Simulation summary

| compound | system | method | remark | result |
|---|---|---|---|---|
| amorphous In-Ga-Zn oxide (In:Ga:Zn = 2:1:2) | O atom (neighbours Zn at 2.05 Å (which has 4 O), In at 2.08 Å (4 O), In at 2.10 Å (6 O), In at 2.17 Å (5 O); 2.25 Å from the defect) at an O vacancy (charge +2; the missing O was bonded to 1 In and 3 Zn; nearest metals Zn at 1.9 Å, Zn at 2.4 Å, Zn at 2.4 Å, In at 2.6 Å and Zn at 3.1 Å), 1 eV broadening, energy scale calibrated to ZnO's measured peak | r2SCAN with half a core hole | not checked against measurements; a learned potential made the glass | X-ray absorption cross-section σ at O K-edge peak 1 of 2 1.06 Mb; X-ray absorption cross-section σ at the 2nd of 2 O K-edge peaks 0.84 Mb |
| amorphous oxide of In and Zn in the atomic ratio 1:2 | O atom (of a hydroxyl; neighbours Zn at 2.05 Å (which has 4 O), Zn at 2.10 Å (5 O), In at 2.30 Å (6 O); H at 0.969 Å; 0.97 Å from the defect) at interstitial H (charge +1; as a hydroxyl; nearest metals Zn at 2.4 Å, Zn at 2.5 Å, Zn at 2.6 Å, Zn at 2.7 Å and In at 2.7 Å), 1 eV broadening, energy scale calibrated to ZnO's measured peak | r2SCAN with a full core hole | not checked against measurements; a learned potential made the glass | X-ray absorption cross-section σ at O K-edge peak 1 of 3 1.27 Mb; X-ray absorption cross-section σ at the 2nd of 3 O K-edge peaks 1.02 Mb; absolute height of the 3rd of 3 oxygen K-edge absorption peaks 0.54 Mb |
| amorphous In2O3 | O atom (neighbours In at 2.10 Å (which has 6 O), In at 2.24 Å (6 O), In at 2.31 Å (6 O), In at 2.31 Å (6 O)), defect-free, quenched sample 5, 1 eV broadening, energy scale calibrated to ZnO's measured peak | LAK with a full core hole on r2SCAN geometries | not checked against measurements; a learned potential made the glass | X-ray absorption cross-section σ at O K-edge peak 1 of 2 1.13 Mb; X-ray absorption cross-section σ at the 2nd of 2 O K-edge peaks 0.71 Mb |
| amorphous oxide of In and Zn in the atomic ratio 1:1 | O atom (of a hydroxyl; neighbours In at 2.26 Å (which has 5 O), In at 2.27 Å (6 O), In at 2.37 Å (6 O); H at 0.978 Å; 0.98 Å from the defect) at interstitial H (charge +1; as a hydroxyl; nearest metals In at 2.6 Å, In at 2.7 Å, In at 2.7 Å, In at 2.8 Å and In at 2.9 Å), 1 eV broadening, energy scale calibrated to ZnO's measured peak | r2SCAN with a full core hole | not checked against measurements; a learned potential made the glass | X-ray absorption cross-section σ at O K-edge peak 1 of 2 1.14 Mb; X-ray absorption cross-section σ at the 2nd of 2 O K-edge peaks 0.99 Mb |
| low-density amorphous InGaZnO4 (4.75 g/cm³) | O atom (neighbours Ga at 1.82 Å (which has 4 O), In at 2.11 Å (5 O), In at 2.11 Å (5 O)), defect-free, quenched sample 5, 1 eV broadening, energy scale calibrated to ZnO's measured peak | r2SCAN with half a core hole | not checked against measurements; a learned potential made the glass | X-ray absorption cross-section σ at O K-edge peak 1 of 4 0.90 Mb; X-ray absorption cross-section σ at the 2nd of 4 O K-edge peaks 0.94 Mb; absolute height of the 3rd of 4 oxygen K-edge absorption peaks 0.93 Mb; maximum cross-section of the 4th of 4 peaks in the O K-edge absorption spectrum 0.45 Mb |
| amorphous oxide of In and Ga in the atomic ratio 2:1 | O atom (neighbours Ga at 1.88 Å (which has 5 O), In at 2.07 Å (5 O), In at 2.22 Å (6 O); 3.53 Å from the defect) at an O vacancy (charge +2; the missing O was bonded to 2 In and 1 Ga; nearest metals Ga at 2.6 Å, In at 2.6 Å, In at 2.8 Å, In at 3.2 Å and In at 3.4 Å), 1 eV broadening, energy scale calibrated to ZnO's measured peak | r2SCAN with a full core hole | not checked against measurements; a learned potential made the glass; includes a lasting rearrangement of the glass | X-ray absorption cross-section σ at O K-edge peak 1 of 4 1.07 Mb; X-ray absorption cross-section σ at the 2nd of 4 O K-edge peaks 0.63 Mb; absolute height of the 3rd of 4 oxygen K-edge absorption peaks 0.66 Mb; maximum cross-section of the 4th of 4 peaks in the O K-edge absorption spectrum 0.44 Mb |
| amorphous oxide of In and Zn in the atomic ratio 5:1 | O atom (neighbours In at 2.07 Å (which has 5 O), In at 2.13 Å (5 O), In at 2.13 Å (5 O), In at 2.22 Å (5 O)), defect-free, quenched sample 7, 1 eV broadening, energy scale calibrated to ZnO's measured peak | LAK with a full core hole on r2SCAN geometries | not checked against measurements; a learned potential made the glass | X-ray absorption cross-section σ at O K-edge peak 1 of 3 0.97 Mb; X-ray absorption cross-section σ at the 2nd of 3 O K-edge peaks 0.66 Mb; absolute height of the 3rd of 3 oxygen K-edge absorption peaks 0.77 Mb |
| amorphous In-Ga-Zn oxide (In:Ga:Zn = 3:2:1) | O atom (neighbours Ga at 1.86 Å (which has 4 O), Ga at 1.94 Å (5 O), Zn at 2.05 Å (5 O), In at 2.36 Å (6 O); 2.26 Å from the defect) at an O vacancy (charge +2; the missing O was bonded to 1 In, 2 Ga and 1 Zn; nearest metals In at 2.3 Å, Ga at 2.3 Å, Ga at 2.4 Å, Zn at 2.9 Å and Ga at 3.0 Å), 1 eV broadening, energy scale calibrated to ZnO's measured peak | r2SCAN with a full core hole | not checked against measurements; a learned potential made the glass | X-ray absorption cross-section σ at O K-edge peak 1 of 3 1.16 Mb; X-ray absorption cross-section σ at the 2nd of 3 O K-edge peaks 0.80 Mb; absolute height of the 3rd of 3 oxygen K-edge absorption peaks 0.81 Mb |